According to optB88-vdW//rev-vdW-DF2, the reaction NbI5* → NbI4* + I* on Si-terminated NbSi2(10-12) precovered with 5.2 I per nm² (1.53 nm² cell) (remark: the same calculation in rev-vdW-DF2 missed its lab check on clean surfaces' barriers; it may split as it lands; only an estimate, as no saddle converged) has an energy barrier for the surface reaction from the adsorbed initial state of 0.07 eV.
At the rev-vdW-DF2 level, the reaction Cu(P(CH3)3)(Cp)* → Cu(P(CH3)3)* + (Cp)* on Al-terminated θ-CuAl2(001) precovered with 3.3 (Cp) per nm² (cell cross-section 1.83 nm^2) (remark: this method missed its lab check on clean surfaces' barriers; the barrier may be far too high, as the path may not begin at the reactant's lowest pose; the surface itself rearranges; the layer rearranges into a higher form than its reference, and a lower one may exist; the search may have missed a lower arrangement of the layer) shows an energy barrier for the surface reaction from the adsorbed initial state of 0.49 eV.
According to optB88-vdW//rev-vdW-DF2, the reaction Ni(CH2CHCH2)(Cp)* → Ni(CH2CHCH2)* + (Cp)* on Ni/Si-terminated NiSi(111) precovered with 2.6 N(CH3)2 per nm² (1.16 nm² cell) (remark: the same calculation in rev-vdW-DF2 missed its lab check on clean surfaces' barriers; the layer rearranges into a higher form than its reference, and a lower one may exist; the barrier may be too high, as the path starts above the reactants' lowest state) has an energy barrier for the surface reaction from the adsorbed initial state of 0.80 eV.
At the r²SCAN+rVV10//rev-vdW-DF2 level, Al(N(CH3)2)2(EtCp)_ads → Al(N(CH3)2)(EtCp)_ads + N(CH3)2_ads on the Al/Co-terminated CoAl (110) surface (remark: the same calculation in rev-vdW-DF2 missed its lab check; an adsorbate's ring lies on the surface, and has nearly left its metal; the slab's lower magnetic state isn't used) shows an energy barrier for the surface reaction from the adsorbed initial state of 0.97 eV.
At the rev-vdW-DF2 level, the surface reaction SiH₂I₂* → SiH₂I* + I* on CsCl-type RuSi (110), Ru/Si-terminated, carrying 5.1 I per nm² beforehand (cell cross-section 0.97 nm^2) (remark: this method missed its lab check on clean surfaces' barriers; the barrier may be too low, as DFT didn't follow the whole path) shows an energy barrier for the surface reaction from the adsorbed initial state of 0.68 eV, a reverse Ea relative to isolated adsorbed products of 1.08 eV and a TS energy vs. gas-phase reactant of 0.15 eV.
According to rev-vdW-DF2, the reaction CH3O* → HCHO* + H* on Al-terminated NiAl(100) (remark: this method missed its lab check) has an energy barrier for the surface reaction from the adsorbed initial state of 1.36 eV.
At the r²SCAN+rVV10//rev-vdW-DF2 level, the surface reaction MoF₆_ad → MoF₅_ad + F_ad on Si-terminated Mo₃Si(110) in the presence of 7.4 coadsorbed Cl per nm² (cell cross-section 1.35 nm^2) (remark: the same calculation in rev-vdW-DF2 missed its lab check on clean surfaces' barriers; the layer rearranges into a higher form than its reference, and a lower one may exist) shows an energy barrier for the surface reaction from the adsorbed initial state of 0.15 eV.
According to rev-vdW-DF2, the elementary step SiH₂Cl₂* → SiH₂Cl* + Cl* on CoSi₂(111) (Si termination) with N,N'-diisopropylacetamidinate pre-adsorbed at 1.3 per nm² (1.49 nm² cell, iPr-amd: N,N'-diisopropylacetamidinate) (remark: this method missed its lab check on clean surfaces' barriers) has an energy barrier for the surface reaction from the adsorbed initial state of 0.92 eV, a reverse Ea relative to isolated adsorbed products of 1.83 eV and a TS energy vs. gas-phase reactant of 0.56 eV.
At the RPBE//rev-vdW-DF2 level, SiCl₄* dissociation to SiCl₃* + Cl* on the (112) face of Si-terminated tetragonal MoSi₂ carrying 2.4 (CH₃)₃CN per nm² (cell cross-section 1.65 nm^2) (remark: the barrier may be too high, as the path starts above the reactants' lowest state; the surface itself rearranges; the layer rearranges into a higher form than its reference, and a lower one may exist; the barrier may be too low, as DFT didn't follow the whole path; the reactant is unbound in this method, so this means little) shows an energy barrier for the surface reaction from the adsorbed initial state of 1.86 eV.
According to rev-vdW-DF2, the reaction Ti(N(CH3)2)2Cl2* → Ti(CH3NCH2)(N(CH3)2)Cl2* + H* on Si-terminated C49-TiSi2(021) (axes a < c < b) (remark: this method missed its lab check; the barrier may be too low, as DFT didn't follow the whole path) has an energy barrier for the surface reaction from the adsorbed initial state of 0.75 eV and a TS energy vs. gas-phase reactant of -0.94 eV.
At the rev-vdW-DF2 level, H₂O(ads) → OH(ads) + H(ads) on Mo(321) at a CO precoverage of 9.0 nm⁻² (cell cross-section 1.11 nm^2) (remark: this method missed its lab check on clean surfaces' barriers; the layer rearranges into a higher form than its reference, and a lower one may exist; the layer has a lower arrangement that the search missed; the search may have missed a lower arrangement of the layer) shows an energy barrier for the surface reaction from the adsorbed initial state of 1.04 eV.
At the rev-vdW-DF2 level, the reaction N2H4* → 2 NH2* on Ru(0001) precovered with 1.3 hfac per nm² (1.59 nm² cell, hfac: hexafluoroacetylacetonate) (remark: this method missed its lab check on clean surfaces' barriers) shows an energy barrier for the surface reaction from the adsorbed initial state of 0.62 eV and a reverse Ea relative to isolated adsorbed products of 1.62 eV.
At the RPBE//rev-vdW-DF2 level, the elementary step AlH(CH₃)₂* → AlH(CH₃)* + CH₃* over the Al/Ir termination of IrAl(110) after deposition of 3.9 Al atoms per nm² (cell cross-section 1.02 nm^2) (remark: it may split as it lands; the saddle is mainly another motion than the bond's breaking) shows an energy barrier for the surface reaction from the adsorbed initial state of 0.81 eV.
According to rev-vdW-DF2, the reaction Rh(cyclo[CCH2CH2CHCHCH2CH2CH])(Cp)* → Rh(Cp)* + cyclo[CCH2CH2CHCHCH2CH2CH]* on Rh(100) (remark: this method missed its lab check; an adsorbate's ring lies on the surface, and has nearly left its metal; the barrier may be too low, as DFT didn't follow the whole path; the barrier may be far too high, as the path may not begin at the reactant's lowest pose) has an energy barrier for the surface reaction from the adsorbed initial state of 0.92 eV.
At the r²SCAN+rVV10//rev-vdW-DF2 level, the reaction AlHI* → AlH* + I* on Al-terminated D023-ZrAl₃(110) (remark: the same calculation in rev-vdW-DF2 missed its lab check) shows an energy barrier for the surface reaction from the adsorbed initial state of 0.08 eV.
According to optB88-vdW//rev-vdW-DF2, the reaction SiFI3* → SiFI2* + I* on Si-terminated ZrSi2(021) (axes c < a < b) (remark: the same calculation in rev-vdW-DF2 missed its lab check; the saddle is mainly another motion than the bond's breaking) has an energy barrier for the surface reaction from the adsorbed initial state of 0.02 eV and a TS energy vs. gas-phase reactant of -0.90 eV.
At the r²SCAN+rVV10//rev-vdW-DF2 level, the reaction SiH3N(CH3)2* → SiH2N(CH3)2* + H* on Co/Si-terminated CoSi(100) precovered with 3.4 CH2CHCH2 per nm² (1.17 nm² cell) (remark: the same calculation in rev-vdW-DF2 missed its lab check on clean surfaces' barriers; an adsorbed state may be short-lived; it may split as it lands; the barrier may be too high, as the path starts above the reactants' lowest state; the layer rearranges into a higher form than its reference, and a lower one may exist; the slab's lower magnetic state isn't used) shows an energy barrier for the surface reaction from the adsorbed initial state of 0.36 eV.
At the RPBE//rev-vdW-DF2 level, the reaction AlHCl2* → AlCl2* + H* on Al/Ru-terminated RuAl(110) (remark: the top lies below the separated reactants or products) shows an energy barrier for the surface reaction from the adsorbed initial state of 0.03 eV and a TS energy vs. gas-phase reactant of -2.11 eV.
According to rev-vdW-DF2, the reaction Si2H6* → SiH3SiH2* + H* on Si-terminated MnP-type RhSi(011) (axes b < a < c) precovered with 4.4 CH2CHCH2 per nm² (cell cross-section 1.58 nm^2) (remark: this method missed its lab check on clean surfaces' barriers; an adsorbed state may be short-lived; the barrier may be too high, as the path starts above the reactants' lowest state; the layer rearranges into a higher form than its reference, and a lower one may exist; the saddle is mainly another motion than the bond's breaking) has an energy barrier for the surface reaction from the adsorbed initial state of 1.11 eV.
According to r²SCAN+rVV10//rev-vdW-DF2, the reaction Ni(CH2CHCH2)(Cp)* → Ni(cyclo[CCHCHCHCH])(CH2CHCH2)* + H* on Ni-terminated δ-Ni2Si(100) (axes b < a < c) precovered with 7.6 H per nm² (cell cross-section 1.05 nm^2) (remark: the same calculation in rev-vdW-DF2 missed its lab check on clean surfaces' barriers; the layer rearranges into a higher form than its reference, and a lower one may exist; an adsorbate's ring lies on the surface, and has nearly left its metal; DFT didn't follow the whole path) has an energy barrier for the surface reaction from the adsorbed initial state of 1.28 eV.
According to rev-vdW-DF2, the reaction Hf(N(CH3)2)3(NH2)(Cp)* → Hf(HN(CH3)2)(N(CH3)2)2Cp(NH)* on Hf/N-terminated HfN(100) (remark: this method missed its lab check; a much lower path may exist) has an energy barrier for the surface reaction from the adsorbed initial state of 1.91 eV.
According to r²SCAN+rVV10//rev-vdW-DF2, CHCHCHCHCH(a) → CHCHCHCH(a) + CH(a) at the Al-terminated Ni₂Al₃(101̄1) surface (remark: the same calculation in rev-vdW-DF2 missed its lab check) has an energy barrier for the surface reaction from the adsorbed initial state of 0.88 eV.
At the r²SCAN+rVV10//rev-vdW-DF2 level, the splitting of adsorbed Al(C2H5)2Cp into adsorbed Al(C2H5)Cp and adsorbed C₂H₅ on Al/Sc-terminated Al₃Sc(111) (remark: the same calculation in rev-vdW-DF2 missed its lab check; an adsorbate's ring lies on the surface, and has nearly left its metal) shows an energy barrier for the surface reaction from the adsorbed initial state of 0.50 eV.
At the rev-vdW-DF2 level, BH₃* → BH₂* + H* on acac-precovered Ir(111) (1.9 acac/nm²) (1.61 nm² cell, acac: acetylacetonate) (remark: this method missed its lab check on clean surfaces' barriers; the saddle is mainly another motion than the bond's breaking; further bonds break past the saddle) shows an energy barrier for the surface reaction from the adsorbed initial state of 0.04 eV and a reverse Ea relative to isolated adsorbed products of 0.04 eV.
According to optB88-vdW//rev-vdW-DF2, the reaction CH2CH2I* → C2H4* + I* on Pt(111) (remark: the same calculation in rev-vdW-DF2 missed its lab check) has an energy barrier for the surface reaction from the adsorbed initial state of 0.05 eV.
At the r²SCAN+rVV10//rev-vdW-DF2 level, the reaction Ta(CH3O)5(NH2)* → Ta(CH3OH)(CH3O)4(NH)* on N-terminated ε-TaN(10-11) (remark: the same calculation in rev-vdW-DF2 missed its lab check; the barrier may be far too high, as the path may not begin at the reactant's lowest pose; only an estimate, as no saddle converged) shows an energy barrier for the surface reaction from the adsorbed initial state of 0.93 eV.